Simulation summary

formula  symmetry  case  theory  remark  result
Mn2Fe2PdNi3  Pmmm  -1.5% uniaxial strain along [010]  AM05  -  density of states within about 0.2 eV of the Fermi energy 1.120 states/eV per atom; spin polarization P close to the Fermi level -41.82 %; largest atomic spin magnetic moment 3.202 μB
CaCu5-type Cu<sub>5</sub>Y  -  (0001)-plane biaxial strain: -1.5%, cell clamped out of plane  GGA-PBEsol  doubtful: the average over energy may be far from the value at the Fermi level itself, and can even change the other way  density of states within about 0.2 eV of the Fermi energy 0.536 states/eV per atom
FeI<sub>2</sub>  -  2D form, under an in-plane biaxial strain of +1%  GGA-PBE  not the ground state  density of states within about 0.2 eV of the Fermi energy 1.133 states/eV per atom; spin polarization P close to the Fermi level -99.99 %; largest atomic spin magnetic moment 3.463 μB; elastic strain energy 1.588 meV per atom; mean in-plane 2D stress (positive = tensile) 0.383 N/m
Cu<sub>2</sub>Sc  I4/mmm, #139  (001)-plane biaxial strain: +1.6%, cell clamped out of plane  PBE+rVV10L  -  density of states within about 0.2 eV of the Fermi energy 0.402 states/eV per atom; mean carrier speed at the Fermi energy 4.963 10⁵ m/s; elastic strain energy 4.727 meV per atom; direction-averaged in-plane stress σ<sub>ip</sub> (positive for tension) 3.325 GPa
Mn2CuCoGe2  P-6m2  -  PW91  -  density of states within about 0.2 eV of the Fermi energy 0.714 states/eV per atom; spin polarization P close to the Fermi level -14.33 %; largest atomic spin magnetic moment 2.801 μB
CuSbTe2  R-3m  -  GGA-PBE  -  density of states within about 0.2 eV of the Fermi energy 0.339 states/eV per atom
fcc Ti  -  -  GGA-PBEsol  -  density of states within about 0.2 eV of the Fermi energy 1.724 states/eV per atom; mean carrier speed at the Fermi energy 3.390 10⁵ m/s
NbVN2  P4/mmm  -  GGA-PBEsol  -  density of states within about 0.2 eV of the Fermi energy 0.727 states/eV per atom; mean carrier speed at the Fermi energy 4.897 10⁵ m/s